Computed values

When [Zr(C₇H₅O₂)(OH)₃(H₂O)₂] in water (distorted octahedral, singlet, ligand bound by 1 carboxyl O; ligand, in any protonation state: benzoate) is calculated with ωB97M-V/SMD//B3LYP-D4 with no outer waters, the intrinsic atomic orbital charge on Zr is 1.72 e, the intrinsic atomic orbital charge on the benzoate ligand is -0.58 e, the mean intrinsic atomic orbital charge per hydroxide ligand is -0.46 e, the mean intrinsic atomic orbital charge per water ligand is 0.13 e and the intrinsic atomic orbital charge on the most positive H is 0.436 e.
When [Zr(C₆H₆NO₆)(OH)(H₂O)₃] in water (dodecahedral, singlet, ligand bound by 1 amine N and 3 carboxyl O; ligand, in any protonation state: nitrilotriacetate) is calculated with ωB97M-V/SMD//B3LYP-D4 with no outer waters, the intrinsic atomic orbital charge on Zr is 1.71 e, the intrinsic atomic orbital charge on the nitrilotriacetate ligand is -1.80 e, the intrinsic atomic orbital charge on the hydroxide ligand is -0.45 e, the mean intrinsic atomic orbital charge per water ligand is 0.18 e and the intrinsic atomic orbital charge on the most positive H is 0.442 e.
We ran ωB97M-V/SMD//B3LYP-D4 with no outer waters on the [Zr(C₇H₄O₃)(H₂O)₆]²⁺ complex in water (square antiprismatic, singlet, ligand bound by 1 carboxyl O and 1 phenolic O; ligand, in any protonation state: salicylate) and found that its intrinsic atomic orbital charge on Zr is 1.81 e, its intrinsic atomic orbital charge on the salicylate ligand is -1.06 e, its mean intrinsic atomic orbital charge per water ligand is 0.21 e and its intrinsic atomic orbital charge on the most positive H is 0.448 e.